Computed values

Measurements on PuSb (Fm-3m) find a formation enthalpy of -150 kJ/mol (298 K). Within PBEsol, NaCl-type PuSb (remark: doubtful) is found to have a formation energy of -0.66 eV/atom.
Within PBEsol+DMFT, AgMnTe2 in R3m (remark: not the ground state) is found to have a largest lasting moment of a d shell in the paramagnet of 3.743 μB and a largest instantaneous moment of a d shell of 3.870 μB.
Within r²SCAN, BaSrSbI in R3m is found to have a bulk modulus of 23 GPa.
Cu3ClI2 in Imm2 was studied in PBEsol+D3(BJ) (remark: without LO-TO splitting), where its highest zone-center phonon equals 260 cm-1.
Within HSE06, YScO₄ in Cm (+1% biaxial strain in (001), no Poisson relaxation) (remark: doubtful) is found to have a hole mass (harmonic mean over directions) of 1.858 m_e.
Cu₃Ni₃Sn₂ in Pm was studied in PET-MAD-S 1.6 (machine-learned potential), where its volume equals 13.2 Å³/atom.
SnGeSSe in Pm (+0.75% shear strain between [100] and [001]) was studied in HSE06, where its computed smallest direct gap equals 1.004 eV and its hole mass (harmonic mean over directions) equals 0.748 m_e.
NiHf in R-3m was studied in r²SCAN, where its density of states within about 0.2 eV of the Fermi level equals 0.616 states/eV per atom, its mean Fermi velocity equals 4.936 10⁵ m/s and its energy relative to the P31m structure equals 275.6 meV/atom.